Simulation summary

AlInO₃ (R3̄c) / MACE-MPA-0+D3(BJ) (machine-learned potential) / second-order elastic constant C44 86.65 GPa / Poisson's ratio (Voigt–Reuss–Hill average) 0.364 / longitudinal wave speed cL in a polycrystal 6.481 km/s / transverse elastic wave velocity in the polycrystal 2.992 km/s / θD from elastic constants 465.2 K
PtNiGeSi (Pmn21), +2.4% biaxial strain in the (001) plane / PET-OMat-S (machine-learned potential) / strain energy 9.828 meV per atom / average in-plane stress (tensile positive) 4.259 GPa